Calculated properties

TM gives PdNiAs (palladium nickel arsenide) (space group P-62m, No. 189) a volume of 13.5 Å³ per atom.